Computed values

According to TASK, In on As's site near the interface of Al2O3 on In-terminated InAs(001) (5.1 Å into the InAs from interface 1, the upper cation-terminated (001) face of InAs against Al2O3, at a site bonded to 4 In) (remark: one site in one model; one charge is only metastable; the same calculation in HSE06 missed its lab check) has an energy of the -1/-2 transition level relative to the valence-band edge of InAs of 0.87 eV.
According to DFT-r2SCAN, an In dangling bond (backed by two As and one O) with Si in place of the In near the interface of HfO2 on In-terminated InAs(001) (0.2 Å into InAs from interface 1 (cation-terminated top (001) face of InAs, in contact with HfO₂)) (remark: one site in one model; one charge is only metastable; a nearby site is lower; a lower state of another sort isn't counted; its depth differs with its charge; the same calculation in HSE06 missed its lab check) has an energy of the +2/+1 transition level relative to the valence-band edge of InAs of -0.85 eV.